Calculated properties

1. CsCl-type NiAl Σ3 (111)[1-10] symmetric tilt boundary with Cu replacing Ni, solute coverage 7.04 atoms/nm²: r2SCAN shortest Cu-Ni distance 2.36 Å, shortest Cu-Al distance 2.44 Å, Bader charge of the Cu solute -1.58 e, expansion normal to the boundary, relative to the clean one 0.08 Å